1. W3PtS2Se6 (P3m1), +6.75% shear strain between [1-100] and [0001]: optB88-vdW density of states N(E) averaged over approximately E$_{F}$ ± 0.4 eV 0.233 states/eV per atom
2. cubic cesium lead fluoride: HSE06@PBE calculated smallest valence-to-conduction band gap at the same k-point 3.970 eV